| Formula | System | Theory | Remark | Transition level below conduction band (+1/-1) [eV] |
|---|---|---|---|---|
| H_O in a-InGaZnO4 (cooling rate 270 K/ps) | mean over 5 sites with 1 In + 1 Ga + 2 Zn around the site | HSE06 hybrid DFT | a learned potential made the glass; not checked against measurements; the RPA puts such levels lower in energy; leaves out sites that trap nothing; some of its traps are shallow in r2SCAN, and may ionise in a larger cell | -0.54 |